| Crystal | Symmetry | Functional | Result |
|---|---|---|---|
| SrZnF4 | I41/a | r2SCAN meta-GGA | in-plane (ab) electron effective mass 0.57 m0; me* along c 0.58 m0 |
| Sc5IrCu4 | P4/mmm | r2SCAN meta-GGA | calculated VBM–CBM gap 0.0 eV |